First-principles data

compound, symmetry, functional, mean density of states in a window of roughly ±0.2 eV centred on E_F [states/eV per atom], isotropic shear modulus μ (Hill approximation) [GPa], Hill Young's modulus E_H [GPa], c11 [GPa], c12 [GPa], c13 [GPa]
Ta2Nb2C3, R3m, PBEsol, 0.376, 136.4, 352.9, 514.1, 173.8, 170.1